With rev-vdW-DF2, we obtain for CHCHCHCHCCHC adsorbed on Ir(111) a shortest bond from adsorbate C to surface Ir of 1.99 Å and a longest C-C bond length within the adsorbate of 1.47 Å.